First-principles data

When Cs$_2$O$_8$PbSSe (space group #160) is calculated with PBEsol, the mean electronic dielectric constant ε$_∞$ is 3.250, the mean long-wavelength refractive index is 1.803 and the signed birefringence (n$_ε$ − n$_ω$) is -0.082.
When BeCd$_6$S$_7$ (space group #160) is calculated with PBEsol (remark: doubtful), the mean electronic dielectric constant ε$_∞$ is 6.239 and the mean long-wavelength refractive index is 2.498.